Simulation summary

## third intermediate in the aqueous cleavage of the Si-Si bond of SiHF2-SiH3 (a cluster model of silicon) by F⁻, 3 further explicit waters, etchant at 1 mol/L, associative path; at this point: with the bond broken and a new group on the center
ωB97M-V/SMD//B3LYP-D4 results
IAO charge on the central Si atom: 1.80 e
IAO partial charge of the leaving silicon atom: -0.26 e
Wiberg bond order (WBO) of the new silicon–oxygen bond: 0.58

## Al/Co-terminated CoAl(110) with adsorbed N(CH$_3$)$_3$
optB88-vdW//rev-vdW-DF2 results
remark: the same calculation in rev-vdW-DF2 missed its lab check
ΔE$_{ads}$ (negative for stable adsorption): -1.02 eV
formation energy E$_f$ with respect to gaseous CH$_4$, NH$_3$ and H$_2$: 1.60 eV